DFT-r2SCAN predicts that the (0001) surface of MgNbB4 in P6/mmm has a surface energy of 1.83 J/m². DFT-r2SCAN predicts that the (10-10) surface of lead lanthanum titanium oxide (Pb₄La₄Ti₇O₂₄) in P-3 has a surface energy of 1.08 J/m². DFT-HSE06 gives Hg₂MoO₄ (mercurous molybdate) in C2/c a net moment of 0.00 μB per atom. AMSET (on r2SCAN's bands) gives CuBSe₂ in Pna2₁ (wavelength: 355, thickness: 2000, diameter: 80, bias: 5, gap: HSE06, bands: semilocal) a mobility of electrons in the photodiode of 192.4 cm²/(V s) and a mobility of holes in the photodiode of 356.4 cm²/(V s). r2SCAN+rVV10 predicts that rubidium zirconium fluoride (Rb₂ZrF₅) in P4/mmm has an energy of formation of -3.32 eV per atom. Meep, on r2SCAN gives Sc₄Te₄Se in C2/m a wire-grid extinction ratio at 365 nm of 19.8 dB and a wire-grid transmittance at 365 nm of 69 %. r2SCAN+U gives strontium rhodium vanadium oxide (Sr₂RhVO₆) in I4/m (remark: without LO-TO splitting) a top optical phonon of 777 cm⁻¹. DFT-PBEsol predicts that MgAl3 in Pm-3m has a logarithmic mean energy of the phonons that couple of 23.7 meV, a London penetration depth without defects of 24 nm, a coherence length without defects of 2971 nm and a product of λ and the phonons' mean square energy of 281 meV².